DFT results

Q: What does BEEF-vdW give for C54 TiGe2 in Fddd (compare: mixture)?
A: The E_f (BEEF-vdW) is -0.364 eV/atom, the σ(ΔEf) over the BEEF-vdW ensemble is 0.193 eV/atom, the ensemble error estimate for the energy with respect to the mixture of competing phases is 120 meV per atom and the ensemble fraction with E < E(competing-phase mixture) is 44 %.

Task: estimate the PBEsol result for a 0.95 µm, 1×10¹⁵ cm⁻³ doped GaP layer.
Answer: mixing enthalpy ΔH_mix relative to the binaries 0.0 meV per atom

Q: What does r2SCAN give for hexagonal SnPt2Sb in P-6m2?
A: The magnetic moment is 0.0 Bohr magnetons per atom.

Q: What does r2SCAN+rVV10 give for orthorhombic KSiHS in Pnma?
A: The E_f is -0.8 eV/atom.

Q: What does r2SCAN give for tetragonal AuPt4Si in I4/mcm?
A: The magnetic moment is 0.0 Bohr magnetons per atom.

Task: estimate the r2SCAN result for HfO2: monoclinic HfO2 with 1 C and 4 H added, in charge state +2, structure 07bc7d.
Answer: energy change from the start -0.60 eV

Q: What does r2SCAN give for the (01-11) surface of Mg2HfTa6O11 in P-3m1?
A: The surface energy γ is 1.6 J m-2.

Q: What does r2SCAN+rVV10 give for cubic CsSnBr3 in Pm-3m?
A: The density is 4.24 g/cm^3, the energy relative to competing phases is 6 meV per atom and the cohesive energy is 3.09 eV/atom.

Task: estimate the r2SCAN result for trigonal GaMg2B3 in P3m1 (NM calculation).
Answer: computed energy gap 0.0 eV

Task: estimate the r2SCAN result for orthorhombic BeYCsSe3 in Cmcm.
Answer: computed energy gap 2.6 eV

Q: What does PBEsol give for monoclinic PtRuZr2As2 in P21/m?
A: The E_f is -1.0 eV/atom.

Q: What does r2SCAN+rVV10 give for CsLaSe2 in R-3m?
A: The magnetic moment is 0.0 Bohr magnetons per atom.

Q: What does r2SCAN give for monoclinic Gd2O3HCl in Pm?
A: The computed energy gap is 4.6 eV.

Q: What does PBE give for NaPt3 in Pm-3m?
A: The magnetic moment is 0.0 Bohr magnetons per atom.

Task: estimate the r2SCAN result for monoclinic Bi9K7O24 in Pm.
Answer: volume 15 A^3/atom

Q: What does r2SCAN give for B2 RhGa in Pm-3m?
A: The density is 10.59 g/cm^3, the energy relative to competing phases is -59 meV per atom, the cohesive energy is 4.87 eV/atom and the electronic density of states at the Fermi level N(EF) is 0.30 per eV per atom.

Task: estimate the r2SCAN result for C15 Os2La(111) in Fd-3m.
Answer: work function Φ 2.4 eV

Q: What does r2SCAN+rVV10 give for KPrTe2 in R-3m (remark: 4f moments left out)?
A: The magnetic moment is 0.0 Bohr magnetons per atom.

Task: estimate the PBEsol result for the TaC/AlN/GaN heterostructure at −2.4% strain with 12 monolayers of AlN and In in atomic layer 3 of the channel (remark: planes in order from the GaN).
Answer: sheet carrier density ns 21.2 10¹²/cm², averaged barrier height φ_avg 2.13 eV, minimum buckling height of the nitride planes 0.60 angstrom, two-dimensional electron gas (2DEG) depth 5.75 angstrom and subband splitting ΔE 1.18 eV

Task: estimate the r2SCAN result for orthorhombic IrCr(100) in Pmma (NM calculation).
Answer: surface energy γ 2.7 J m-2

Task: estimate the PBE result for Os3Cu/Ru(0001), 300 °C, 100 Pa (remark: counted from water less hydrogen).
Answer: energy of adsorbed oxygen -0.59 eV

Task: estimate the effective-mass theory with HSE06 parameters and dopant level result for +0.08%-strained Si with [As] = 5.7 × 10¹⁴ cm⁻³ (remark: the next with an even envelope).
Answer: level spacing ΔE (ground to next level) 6.60 meV

Q: What does TASK give for tetragonal InCl in P4/nmm?
A: The computed min. direct gap minus Eg (TASK mGGA) is 0.09 eV.

Task: estimate the r2SCAN+rVV10 result for monoclinic DyNaCl4 in P2/c (remark: 4f levels left out).
Answer: computed energy gap 5.2 eV

Q: What does BEEF-vdW give for monoclinic PdRhSb2 in P21/m?
A: The volume is 20 A^3/atom.

Q: What does HSE06+D3 give for tetragonal HgCu2I4 in P-42m?
A: The magnetic moment is 0.0 Bohr magnetons per atom.

Q: What does r2SCAN+rVV10 give for cubic PbTlPd(331) in F-43m?
A: The surface energy γ is 0.8 J m-2.

Task: estimate the RPBE result for tetragonal IrSmSi(112) in I41md.
Answer: N adsorption energy (RPBE) -0.82 eV

Task: estimate the HSE06 result for orthorhombic UPbO4 in Pbcm.
Answer: computed Eg^dir 3.17 eV

Q: What does BEEF-vdW give for trigonal AlCo2Si2 in P-3m1?
A: The magnetic moment is 0.0 Bohr magnetons per atom.

Q: What does r2SCAN give for portlandite CaO2H2?
A: The ion-clamped dielectric constant (r²SCAN) is 2.56.

Q: What does PBE give for triclinic Li2Cs7Si2O8 in P-1?
A: The E_f is -1.9 eV/atom.